DFT results

r2SCAN+rVV10 gives Ce2NiSiI2 in P3m1, No. 156 a net moment of 0.3 μB/atom.
DFT-r2SCAN gives a Ca2ZnAl3(20-1) slab in Cm, No. 8 (Ca-terminated, with Al and Al beneath) a work function of 3.0 eV.
DFT-r2SCAN predicts that the (Be_B + C_N) complex in BN (boron nitride) in F-43m, No. 216 has a lowest energy found relative to the nearest pair (charge -2, 2.99 Å apart) of -1.24 eV.
RPA+ on HSE06's orbitals gives Ca migration by the interstitial mechanism in InP (zinc-blende, charge +2) a migration barrier (in all three dimensions) of 1.35 eV.